{"compound": "Sr4RuIrO8", "space_group": "C2/m", "method": "DFT-PBEsol", "formation energy per atom [eV atom⁻¹]": -2.13}
{"compound": "MnSbSe2I", "space_group": "C2/m", "method": "DFT-PBE", "shortest Se nearest-neighbour distance [angstrom]": 2.640, "longest center-to-vertex distance in the Se coordination polyhedron [angstrom]": 2.805}
{"compound": "LiAsZr2O6", "space_group": "P4/mmm", "method": "DFT-PBE", "remark": "without LO-TO splitting", "top zone-centre optical mode [cm-1]": 785}
{"compound": "ordered Cd0.5Zn0.5S", "space_group": "P-4m2", "system": "P = 3 GPa", "method": "DFT-PBEsol", "m_e* [m0]": 0.15}